DD-r2SCAN gives bismuth replacing aluminum in rhombohedral LaAlO3 (charge-state-specific ground-state geometry) (remark: not checked against measurements) an E(2+/0) - E_VBM of 3.60 eV.

optB88-vdW//rev-vdW-DF2 predicts that Co(iPr-amd)2 adsorbed on Co/Si-terminated CoSi(100) precovered with 1.9 N(CH3)2 per nm² (1.56 nm² cell, iPr-amd: N,N'-diisopropylacetamidinate) (remark: the same calculation in rev-vdW-DF2 missed its lab check on clean surfaces; close to its periodic image, so may depend on the cell's size) has an adsorption energy (negative values indicate binding) of -3.10 eV and an adsorption energy penalty vs. the clean surface (positive = weaker binding) of 1.33 eV.

LAK on r2SCAN geometries gives an O atom (bonded to 2 In and 2 Zn; to 1 In and 2 Zn without the defect; 3.32 Å from the defect) at interstitial H (charge -1; as a hydroxyl; nearest metals Zn at 2.4 Å, Zn at 2.5 Å, Zn at 2.8 Å, Zn at 2.8 Å and Zn at 2.8 Å) in amorphous InZnO_x (In/Zn = 1/1) (remark: such values missed their lab check; a learned potential made the glass; it may ionize in a larger cell; metals trap two of the electrons, and in HSE06 such forms are almost never as stable as charge +1; the sign means little, as η is near 1) an oxygen-17 quadrupolar coupling C_Q of 2.36 MHz.

r2SCAN predicts that titanium diffusing by the vacancy mechanism in RhSi (space group Pnma, no. 62) (at a Rh lattice site with a paired Rh vacancy, cell axes ordered b < a < c) (remark: not checked against measurements) has a vacancy–solute binding energy, positive for attraction of 0.31 eV.

r2SCAN+rVV10 gives an Al atom (bonded to 3 C, and to 3 W of the surface) of intact adsorbed AlMe3 on bare W(110) (coverage 0.88 per nm²) (remark: at best metastable, as a reacted form is lower) a smallest bonded Al–C distance of 2.00 Å, a longest Al–C bond of 2.01 Å, a min. Al-W bond length (to surface) of 2.69 Å, an Al-W bond length to surface (max) of 2.73 Å and a perpendicular height above the outermost heavy atom of the adsorbate-free substrate of 2.2 Å.

r2SCAN+rVV10 gives the etch step (*Ge)2Ge(OH)2 + HF(g) → (*Ge)GeF(OH)2 + *GeH (HF breaking the Ge-Ge back bond; once the site has reacted with 1 H2O) on Ge(111), with one H on each top Ge atom (1.25 nm² cell) (remark: its k-points omit Γ, so the gap may be too wide) a position of the slab's highest filled level prior to reaction, with the vacuum level set to zero of -4.83 eV and a LUMO level of the slab before the etch step (E_vac = 0) of -3.28 eV.

r2SCAN predicts that an O atom (bonded to 2 Ga and 1 Zn; 3.94 Å from the defect) at an O vacancy (charge +2; the missing O was bonded to 2 Ga and 1 Zn; nearest metals Zn at 1.8 Å, Ga at 2.1 Å, Ga at 2.6 Å, Zn at 3.0 Å and Ga at 3.3 Å) in amorphous Ga-Zn oxide (Ga:Zn = 2:1) (remark: such values missed their lab check; a learned potential made the glass) has an oxygen-17 quadrupolar coupling C_Q of 3.99 MHz and an electric-field-gradient (EFG) asymmetry η of 0.27.

PBEsol predicts that the band of the bend of OH bonded to Si (the highest in wavenumber of 3 such; one mode per cell) at the reacting site before the step Mg-O-H* + HfCl4 → Mg-O-HfCl3* + HCl (earlier: MgCp2 binds at O-H and loses Cp as CpH, then H2O replaces the grafted group's Cp with OH, releasing CpH) on α-cristobalite SiO2(101) with 4.9 single silanols per nm² (1.6 nm² cell) (remark: such values missed their lab check in r2SCAN+rVV10; other bonds also changed, which the equation doesn't show) has a harmonic frequency of 1068 1/cm.

r2SCAN + transition-state theory predicts that H at an interstitial site in amorphous In-Sn oxide (In:Sn = 5:1 at. ratio) (sample #3, 155 atoms) (remark: a learned potential made the glass; not checked against measurements) has a H/D diffusivity ratio, D_H/D_D, at 100 °C of 2.3, a H/D diffusivity ratio, D_H/D_D, at 200 °C of 1.8, a H/D diffusivity ratio, D_H/D_D, at 300 °C of 1.6 and a H/D diffusivity ratio, D_H/D_D, at 400 °C of 1.5.

CCSD(T)//ωB97X-D3(BJ) predicts that the gas-phase dissociative electron attachment e⁻ + AuMe(PF3) → AuMe⁻ + PF3 (remark: not checked against measurements) has a thermodynamic threshold energy at 0 K of 0.82 eV.

harmonic transition-state theory on r2SCAN+rVV10//rev-vdW-DF2 gives the elementary step Ir(C2H4)(acac)* → Ir(C2H4)* + acac* over the Ir(100) slab (acac: acetylacetonate) (remark: the same calculation in rev-vdW-DF2 missed its lab check on barriers; the saddle is mainly another motion than the bond's breaking) a log10 of the forward rate constant in s⁻¹ at 200 °C of 9.8, a log10 of the forward rate constant in s⁻¹ at 300 °C of 10.3, a log10 of the forward rate constant in s⁻¹ at 400 °C of 10.7 and a log10 of the backward rate constant in site⁻¹ s⁻¹ at 300 °C and unit coverages of 8.9.

HSE06 on r2SCAN geometries predicts that an O atom (bonded to 3 In; 3.68 Å from the defect) at an O vacancy (charge 0; the missing O was bonded to 2 In, 1 Ga and 1 Zn; nearest metals In at 1.4 Å, Ga at 1.7 Å, In at 2.5 Å, Zn at 2.6 Å and In at 3.5 Å) in amorphous In-Ga-Zn oxide (In:Ga:Zn = 10:1:1) (remark: such values missed their lab check; a learned potential made the glass) has an oxygen-17 quadrupolar coupling C_Q of 5.34 MHz.

RPBE on r2SCAN geometries gives tin diffusing by the vacancy mechanism in Ni2Si (space group Pnma, no. 62) (Ni-substitutional, in a pair with V_Ni, axes chosen so that c > a > b, rich limits at Δμ_i = 0 or zero vacancy formation energy, whichever is reached first, without other compounds) (remark: the same calculation in r2SCAN missed its lab check; an upper bound; diffusion in real samples may be far faster) a diffusion activation energy at the equilibrium vacancy concentration under Ni-rich conditions of 1.85 eV and a diffusion activation energy at the equilibrium vacancy concentration under Si-rich conditions of 1.08 eV.

ωB97X-D3(BJ) predicts that the transition state of the gas-phase ligand exchange PtH(MeCp)(CH3)2 + BH3 → PtH2(MeCp)(CH3) + BH2CH3 (singlet path) has a r(B–C) for the bond being formed of 2.36 Å and a Mayer bond order of the incipient B···C bond of 0.22.

CCSD(T)//ωB97X-D3(BJ) predicts that dissociative ionization of gaseous Si2Br6 into SiBr3SiBr2 + Br⁺ + 2 e⁻ by electron impact (parent molecule: hexabromodisilane) (remark: not checked against measurements) has a thermodynamic threshold energy at 0 K of 15.44 eV.

PBEsol + Landauer transport predicts that the body-centred cubic Mo(001) / F / body-centred cubic Mo(001) stack with F at 6.7 × 10¹⁴ cm⁻² (layers listed bottom to top, close-packed directions aligned) (remark: the same calculation in r2SCAN missed its lab check on sharp joins of pure metals; an idealized interface) has an ASR (area-specific resistance) of 1.11 fΩ m², an average reflection probability R of 58.6 % and an area-normalized Landauer conductance of 0.5277 ×10¹⁵ S/m².